Calculated properties

Formula & Method & Remark & Result \\
\hline
film of cubic LaMg(100) on cubic ScSe(100) & r2SCAN+rVV10 & - & work of separation (WoS) 1.55 J m⁻²; shortest interatomic distance across the interface 2.95 angstrom; contact potential difference (CPD) -0.411 eV \\
film of rhombohedral LaCuO$_{3}$(01$\bar{1}$2) on half-Heusler VFeSb(110) & r2SCAN+rVV10 & this method failed a lab check: work of separation & work of separation (WoS) 4.75 J m⁻² \\
P-3m1 La2O2Se(01-11) on I-42d CuInS2(101) & r2SCAN+rVV10 & - & work of separation (WoS) 0.655 J m⁻²; shortest interatomic distance across the interface 2.06 angstrom; potential step due to the interface dipole -1.10 eV \\
Pnnm RuSb2(010) on P42/mnm MgF2(110) & r2SCAN+rVV10 & - & work of separation (WoS) 0.275 J m⁻²; shortest interatomic distance across the interface 2.41 angstrom; potential step due to the interface dipole 0.184 eV \\
film of cubic BaNbO$_{3}$(110) on cubic YZn(110) & r2SCAN+rVV10 & - & work of separation (WoS) 1.73 J m⁻²; shortest interatomic distance across the interface 2.11 angstrom; contact potential difference (CPD) -0.729 eV \\
I4/mcm Pt3Ge(112) on Cmcm Pd3S(110) & r2SCAN+rVV10 & - & work of separation (WoS) 3.03 J m⁻²; shortest interatomic distance across the interface 2.25 angstrom; contact potential difference (CPD) 0.0746 eV \\
Sn(100) on top of Ti-ended Ti$_{2}$AlN(0001) (211 MAX type) & r2SCAN+rVV10 & - & interfacial cleavage energy 3.44 J m⁻²; work of adhesion (capped at twice the metal surface energy) 1.19 J m⁻²; equilibrium wetting angle θ$_{eq}$ 0 degrees; interfacial distance 2.28 angstrom \\
film of hexagonal Zr$_{3}$Al$_{3}$C$_{5}$(0001) on tetragonal K$_{2}$HgO$_{2}$(101) & r2SCAN+rVV10 & this method failed a lab check: work of separation & work of separation (WoS) 1.81 J m⁻² \\
Pm-3m RuAl(100) on P4/mmm MnGa(001) & r2SCAN+rVV10 & - & work of separation (WoS) 4.45 J m⁻²; shortest interatomic distance across the interface 2.40 angstrom \\
film of cubic Ta$_{3}$Al$_{2}$C(110) on pyrochlore Bi$_{2}$Ir$_{2}$O$_{7}$(110), lattice match 2 & r2SCAN+rVV10 & - & work of separation (WoS) 4.59 J m⁻²; shortest interatomic distance across the interface 1.81 angstrom; contact potential difference (CPD) -0.404 eV \\
film of hexagonal TaSi$_{2}$(10$\bar{1}$1) on orthorhombic ZrSi(001) & r2SCAN+rVV10 & - & work of separation (WoS) 2.86 J m⁻²; shortest interatomic distance across the interface 2.33 angstrom; contact potential difference (CPD) 1.04 eV \\
film of rhombohedral Bi$_{2}$Te$_{2}$S(0001) on orthorhombic PdP$_{2}$O$_{6}$(210) & r2SCAN+rVV10 & - & work of separation (WoS) 0.543 J m⁻²; shortest interatomic distance across the interface 2.69 angstrom; potential step due to the interface dipole -2.19 eV \\
film of rhombohedral GeTe(11$\bar{2}$0) on trigonal SnSe$_{2}$(0001) & r2SCAN+rVV10 & - & work of separation (WoS) 0.314 J m⁻²; shortest interatomic distance across the interface 3.15 angstrom; potential step due to the interface dipole -0.818 eV \\
film of body-centered tetragonal In(101) on trigonal Ti$_{2}$O(01$\bar{1}$1) & r2SCAN+rVV10 & - & work of separation (WoS) 1.97 J m⁻²; shortest interatomic distance across the interface 2.78 angstrom; contact potential difference (CPD) 0.436 eV \\
film of bcc Nb(110) on antifluorite Na$_{2}$O(111) & r2SCAN+rVV10 & this method failed a lab check: work of separation & work of separation (WoS) 0.486 J m⁻² \\
film of CsCl-type TbZn(111) on α-Ga(100) & r2SCAN+rVV10 & - & work of separation (WoS) 2.38 J m⁻²; shortest interatomic distance across the interface 2.54 angstrom; contact potential difference (CPD) -1.81 eV \\
film of monoclinic TaSb$_{2}$(20$\bar{1}$) on monoclinic NbSb$_{2}$(20$\bar{1}$) & r2SCAN+rVV10 & - & work of separation (WoS) 2.02 J m⁻²; shortest interatomic distance across the interface 2.80 angstrom; contact potential difference (CPD) 0.0409 eV \\
film of tetragonal CdZnTe$_{2}$(100) [zincblende (110)] on tetragonal CuGaSe$_{2}$(110) & r2SCAN+rVV10 & - & work of separation (WoS) 0.315 J m⁻²; shortest interatomic distance across the interface 2.68 angstrom; potential step due to the interface dipole -0.367 eV \\
F-43m LiZnP(110) on Ibam SiSe2(010) & r2SCAN+rVV10 & - & work of separation (WoS) 0.240 J m⁻²; shortest interatomic distance across the interface 2.85 angstrom; potential step due to the interface dipole 0.159 eV \\
film of orthorhombic PtSi(100) on hexagonal NiAs(10$\bar{1}$1) & r2SCAN+rVV10 & - & work of separation (WoS) 2.64 J m⁻²; shortest interatomic distance across the interface 2.29 angstrom; contact potential difference (CPD) 0.472 eV \\
F-43m AlSb(100) on Pm-3m SrTiO3(100) & r2SCAN+rVV10 & - & work of separation (WoS) 1.29 J m⁻²; shortest interatomic distance across the interface 1.83 angstrom; potential step due to the interface dipole 1.11 eV \\
film of ε-GaSe(0001) on rhombohedral Al$_{4}$C$_{3}$(0001) & r2SCAN+rVV10 & - & work of separation (WoS) 0.307 J m⁻²; shortest interatomic distance across the interface 3.19 angstrom; potential step due to the interface dipole -0.00522 eV \\
film of monoclinic ZnSiO$_{3}$(100) on rhombohedral ScCl$_{3}$(0001) & r2SCAN+rVV10 & - & work of separation (WoS) 0.314 J m⁻²; shortest interatomic distance across the interface 2.54 angstrom; potential step due to the interface dipole 0.859 eV \\
Pm-3n Nb3Sn(100) on I-42d CaGeN2(001) & r2SCAN+rVV10 & this method failed a lab check: work of separation & work of separation (WoS) 3.37 J m⁻² \\
C2/c Ta6S(001) on P4/mmm TiAl(101) & r2SCAN+rVV10 & - & work of separation (WoS) 4.18 J m⁻²; shortest interatomic distance across the interface 2.58 angstrom; contact potential difference (CPD) -0.684 eV \\
film of fcc Cu(100) on trigonal Hf$_{2}$N$_{2}$S(01$\bar{1}$1) & r2SCAN+rVV10 & this method failed a lab check: work of separation & work of separation (WoS) 1.65 J m⁻² \\
film of tetragonal Hf$_{3}$Ge$_{2}$(111) on half-Heusler YPtSb(110) & r2SCAN+rVV10 & this method failed a lab check: work of separation & work of separation (WoS) 2.42 J m⁻² \\
film of monoclinic V$_{2}$O$_{5}$(001) on rhombohedral Ba$_{3}$Nb$_{2}$O$_{8}$(0001) & r2SCAN+rVV10 & - & work of separation (WoS) 0.344 J m⁻²; shortest interatomic distance across the interface 2.88 angstrom; potential step due to the interface dipole 2.67 eV \\
film of SiC(110) (F$\bar{4}$3m) on monoclinic ZrS$_{3}$(001), lattice match 2 & r2SCAN+rVV10 & - & work of separation (WoS) 0.433 J m⁻²; shortest interatomic distance across the interface 1.90 angstrom; potential step due to the interface dipole 0.0741 eV \\
Fm-3m NdSb(100) on Fm-3m PaAs(100) & r2SCAN+rVV10 & - & work of separation (WoS) 1.06 J m⁻²; shortest interatomic distance across the interface 3.14 angstrom; contact potential difference (CPD) 0.662 eV \\
Im-3m Li(110) on C2/c Pd5B2(100), fit 2 & r2SCAN+rVV10 & - & work of separation (WoS) 2.77 J m⁻²; shortest interatomic distance across the interface 2.40 angstrom; contact potential difference (CPD) -1.20 eV \\
film of orthorhombic GeSe(100) on cubic BaSe(100) & r2SCAN+rVV10 & - & work of separation (WoS) 0.538 J m⁻²; shortest interatomic distance across the interface 2.94 angstrom; potential step due to the interface dipole 0.836 eV \\